First-principles data

* AlB3N3P (Imm2), at 6 GPa: GFN1-xTB (tight binding) calculated energy band gap 1.8 eV
* AlTlPAs (Pmm2): DFT-LDA calculated energy band gap 0.2 eV